Crystal  System  Functional  Remark  Stable charge with the Fermi level at the VBM of β-Ga2O3 [e]  Stable charge with the Fermi level at the CBM of β-Ga2O3 [e]
O vacancy defect near the interface of an amorphous SiO$_{2}$ film with a β-Ga$_{2}$O$_{3}$($\bar{2}$01) substrate  0.9 Å from interface 2 on the β-Ga$_{2}$O$_{3}$ side, 3-fold Ga-coordinated site  HISS  one site in one model; shallow levels aren't counted  2  0.00